First-principles data

LaV3O9 (P21/m, no. 11); DFT (r2SCAN); calculated VBM–CBM gap: 2.9 eV
TbReCo (103) surface (Imma, no. 74); DFT (r2SCAN); E_vac − E_F: 3.7 eV